Computed values

diamond cubic Si (Fd-3m), Te<sub>Si</sub>-As<sub>Si</sub> complex, total magnetization (μB): 1 for q = +2, 0 for q = +1 by DFT-r2SCAN (remark: it has rearranged away from the named sites; the pair isn't bound at some charges; one charge would lose its carrier to a band; from an extrapolated curve; such values missed their lab check) => relaxation energy (charge +2, from the geometry of charge +1) 0.38 eV
α-Al<sub>2</sub>O<sub>3</sub>, v<sub>O</sub>-F<sub>O</sub> complex, N↑ − N↓ equivalent to 0 μB at q = +1 and 1 μB at q = 0, higher-lying local minimum at q = +1 by HISS (remark: such values missed their lab check) => relaxation energy (charge +1, from the geometry of charge 0) 1.81 eV, Huang Rhys factor (charge +1, from the geometry of charge 0) 41, effective phonon energy (charge +1, along the +1/0 configuration coordinate) 38 meV, relaxation energy (charge 0, from the geometry of charge +1) 1.89 eV, Huang Rhys factor (charge 0, from the geometry of charge +1) 38, effective phonon energy (charge 0, along the +1/0 configuration coordinate) 43 meV